| crystal | symmetry | theory | result |
|---|---|---|---|
| cubic Ba3MnO4 | No. 225 | r2SCAN | calculated density 5.79 g/cm3; energy relative to the most stable decomposition products 367 meV atom⁻¹; E_coh 4.81 eV per atom |
| trigonal SrRh3O6 | No. 162 | r2SCAN | calculated density 5.80 g/cm3; E_coh 4.90 eV per atom; density of states at the Fermi level 0.21 per eV per atom |
| trigonal MgSn2F6 | No. 156 | HSE06 | calculated smallest valence-to-conduction band separation at the same k-point 5.35 eV |
| tetragonal U3N2Te2 | No. 139 | PBE | net spin moment 1.1 μB/atom |